Simulation summary

Formula & Symmetry & System & Theory & Remark & True stress in tension at 30% strain [GPa] & True stress in tension at 32.5% strain [GPa] & True stress in tension at 35% strain [GPa] & True stress in tension at 37.5% strain [GPa] & True stress in tension at 40% strain [GPa] & True stress in tension at 42.5% strain [GPa] \\
\hline
cubic beryllium telluride & F-43m & under [100] uniaxial tensile stress & DFT (r2SCAN) & past the first instability in r2SCAN & 21.7 & 22.8 & 23.6 & 24.3 & 24.9 & 25.2 \\